Simulation summary

At the r²SCAN+U level, tetragonal KAuO in I4/mmm shows a calculated density of 6.44 g/cm³.
At the r²SCAN level, trigonal BiSc$_{15}$In$_{32}$O$_{72}$ in P3 shows a calculated density of 6.32 g/cm³, an E$_{compound}$ − E$_{competing}$ phases of 46 meV per atom and an energy of cohesion of 5.29 eV per atom.
According to r²SCANh, triclinic Zn$_{8}$Ti$_{7}$VN$_{16}$ in P1 has a calculated density of 4.96 g/cm³ and an E$_{compound}$ − E$_{competing}$ phases of 16 meV per atom.
According to r²SCAN+U, triclinic Cu$_{8}$MgMn$_{7}$O$_{16}$ in P$\bar{1}$ has a calculated density of 5.32 g/cm³, an E$_{compound}$ − E$_{competing}$ phases of 8 meV per atom and a density of states at the Fermi energy of 0.18 per eV per atom.
According to r²SCAN+rVV10, rhombohedral NbSeF$_{9}$ in R3 has a calculated density of 3.52 g/cm³, an E$_{compound}$ − E$_{competing}$ phases of -13 meV per atom and an energy of cohesion of 4.27 eV per atom. As measured, it has a density of 3.15 g/cm³ (single crystal, X-ray density, X-ray diffraction).
At the r²SCAN level, rhombohedral LaAg$_{3}$S$_{3}$ in R$\bar{3}$ shows a calculated density of 5.78 g/cm³, an E$_{compound}$ − E$_{competing}$ phases of 37 meV per atom and an energy of cohesion of 4.02 eV per atom.
According to r²SCAN+rVV10, MgBeSn2As4 in I-4 has a calculated density of 4.82 g/cm³, an E$_{compound}$ − E$_{competing}$ phases of 23 meV per atom and an energy of cohesion of 3.41 eV per atom.
According to r²SCAN, orthorhombic KTaB$_{2}$O$_{6}$ in Pmn2$_{1}$ has a calculated density of 4.16 g/cm³, an E$_{compound}$ − E$_{competing}$ phases of 13 meV per atom and an energy of cohesion of 6.59 eV per atom.
At the r²SCANh level, Mg15CrS16 in I4/mmm shows a calculated density of 2.74 g/cm³ and an E$_{compound}$ − E$_{competing}$ phases of 6 meV per atom.
According to r²SCAN+rVV10, RbCrF6 in R-3 has a calculated density of 3.67 g/cm³, an E$_{compound}$ − E$_{competing}$ phases of -44 meV per atom and an energy of cohesion of 3.98 eV per atom.
According to r²SCAN, trigonal Pd$_{7}$Sn$_{4}$ in P3$_{1}$21 has a calculated density of 10.58 g/cm³, an E$_{compound}$ − E$_{competing}$ phases of 16 meV per atom, an energy of cohesion of 4.30 eV per atom and a density of states at the Fermi energy of 0.38 per eV per atom.
According to r²SCAN, trigonal Cs$_{2}$PtC$_{2}$ in P$\bar{3}$m1 has a calculated density of 5.51 g/cm³, an E$_{compound}$ − E$_{competing}$ phases of -50 meV per atom and an energy of cohesion of 4.63 eV per atom.
At the r²SCAN+rVV10 level, monoclinic WIn$_{15}$Sb$_{8}$P$_{8}$ in C2 shows a calculated density of 5.53 g/cm³, an E$_{compound}$ − E$_{competing}$ phases of 130 meV per atom, an energy of cohesion of 3.24 eV per atom and a density of states at the Fermi energy of 0.06 per eV per atom.
At the r²SCAN level, CaCdTi2O6 in R3 shows a calculated density of 4.78 g/cm³, an E$_{compound}$ − E$_{competing}$ phases of 17 meV per atom and an energy of cohesion of 5.94 eV per atom.
At the r²SCAN level, ZrV47N24 in Cm shows a calculated density of 6.23 g/cm³, an E$_{compound}$ − E$_{competing}$ phases of 17 meV per atom, an energy of cohesion of 5.81 eV per atom and a density of states at the Fermi energy of 0.50 per eV per atom.
According to r²SCAN+rVV10, rhombohedral CdIn$_{2}$Te$_{4}$ in R$\bar{3}$m (nonmagnetic calculation) has a calculated density of 6.77 g/cm³, an energy of cohesion of 2.75 eV per atom and a density of states at the Fermi energy of 0.247 per eV per atom. Experimentally, CdIn2Te4 (defect chalcopyrite, I-4) has a density of 5.9 g/cm³.
According to r²SCAN, cubic HfZrRu$_{2}$H$_{6}$ in Fm$\bar{3}$m has a calculated density of 9.13 g/cm³, an E$_{compound}$ − E$_{competing}$ phases of 253 meV per atom, an energy of cohesion of 4.05 eV per atom and a density of states at the Fermi energy of 0.65 per eV per atom.
According to r²SCAN, LiPdBi in F-43m has a calculated density of 8.45 g/cm³, an E$_{compound}$ − E$_{competing}$ phases of 49 meV per atom, an energy of cohesion of 3.07 eV per atom and a density of states at the Fermi energy of 0.46 per eV per atom.
At the r²SCAN level, monoclinic CaCu$_{2}$SiSe$_{2}$S$_{2}$ in C2 shows a calculated density of 4.08 g/cm³, an E$_{compound}$ − E$_{competing}$ phases of 57 meV per atom and an energy of cohesion of 4.09 eV per atom.
At the r²SCAN+rVV10 level, rhombohedral Cu$_{27}$Se$_{20}$ in R3m shows a calculated density of 6.41 g/cm³, an E$_{compound}$ − E$_{competing}$ phases of 54 meV per atom, an energy of cohesion of 3.65 eV per atom and a density of states at the Fermi energy of 0.58 per eV per atom.
According to r²SCAN, orthorhombic Pd$_{12}$PbBi$_{3}$ in Pmm2 has a calculated density of 12.78 g/cm³, an E$_{compound}$ − E$_{competing}$ phases of 12 meV per atom, an energy of cohesion of 3.93 eV per atom and a density of states at the Fermi energy of 0.45 per eV per atom.
According to r²SCAN, UFe₂Ge₂ in I4/mmm has a calculated density of 9.68 g/cm³, an E$_{compound}$ − E$_{competing}$ phases of -22 meV per atom, an energy of cohesion of 4.78 eV per atom and a density of states at the Fermi energy of 0.59 per eV per atom.
At the r²SCAN+rVV10 level, KTmBr4 in C2/c shows a calculated density of 3.52 g/cm³ and an E$_{compound}$ − E$_{competing}$ phases of 52 meV per atom.
At the r²SCAN level, BaGeTeO6 in P312 shows a calculated density of 5.45 g/cm³, an E$_{compound}$ − E$_{competing}$ phases of -58 meV per atom and an energy of cohesion of 4.75 eV per atom.